DFT results

Task: estimate the r²SCAN result for VTiCaO$_5$ (Pmn2$_1$).
Answer: maximum local moment m$_{max}$ 0.68 Bohr magnetons, μ_0M_s 0.00 T and energy of the lowest non-ferromagnetic order relative to the ferromagnetic state -15 meV per magnetic atom

Task: estimate the r²SCAN result for Cs2U3Si2O13 (R-3m) (remark: the magnetic order is undecided).
Answer: maximum local moment m$_{max}$ 0.87 Bohr magnetons, μ_0M_s 0.07 T and energy of the lowest non-ferromagnetic order relative to the ferromagnetic state 0.0 meV per magnetic atom

Q: What does r²SCAN give for RuCr$_3$Ba$_2$As$_4$ (C2/m)?
A: The maximum local moment m$_{max}$ is 3.16 Bohr magnetons, the μ_0M_s is 0.00 T, the Fermi-level spin polarization magnitude is 0.0 % and the energy of the lowest non-ferromagnetic order relative to the ferromagnetic state is -29 meV per magnetic atom.

Task: estimate the r2SCAN+rVV10 result for europous carbonate (EuCO$_3$) (R$\bar{3}$c).
Answer: maximum local moment m$_{max}$ 6.75 Bohr magnetons, μ_0M_s 1.16 T and energy of the lowest non-ferromagnetic order relative to the ferromagnetic state 2 meV per magnetic atom

Q: What does r²SCAN give for Ni$_5$Ca (P6$_3$mc)?
A: The maximum local moment m$_{max}$ is 0.86 Bohr magnetons, the μ_0M_s is 0.39 T, the Fermi-level spin polarization magnitude is 60 % and the energy of the lowest non-ferromagnetic order relative to the ferromagnetic state is 23 meV per magnetic atom.

Q: What does r²SCAN give for NiFeH (P4/mmm)?
A: The maximum local moment m$_{max}$ is 2.56 Bohr magnetons, the μ_0M_s is 1.63 T, the Fermi-level spin polarization magnitude is 28 % and the energy of the lowest non-ferromagnetic order relative to the ferromagnetic state is 81 meV per magnetic atom.

Q: What does GGA-PBEsol give for Bi2CoFeO6 (P4mm)?
A: The maximum local moment m$_{max}$ is 3.23 Bohr magnetons, the μ_0M_s is 0.09 T and the energy of the lowest non-ferromagnetic order relative to the ferromagnetic state is -350 meV per magnetic atom.

Task: estimate the r²SCAN result for VLu$_6$Sb$_2$ (P$\bar{6}$2m).
Answer: maximum local moment m$_{max}$ 2.26 Bohr magnetons, μ_0M_s 0.02 T, Fermi-level spin polarization magnitude 50 % and energy of the lowest non-ferromagnetic order relative to the ferromagnetic state 76.6 meV per magnetic atom